First-principles data

compound & case & theory & remark & transition level above valence band of amorphous SiO2 (0/-1) [eV] & transition level below conduction band of amorphous SiO2 (0/-1) [eV] \\
\hline
•Si≡C3 defect near the SiO$_2$/4H-SiC(1$\bar{1}$00) interface & depth 0.4 Å in 4H-SiC, interface 2 & HSE & one site in one model; a nearby site is lower; a lower state of another sort isn't counted; this method failed its lab check & 5.37 & 2.11 \\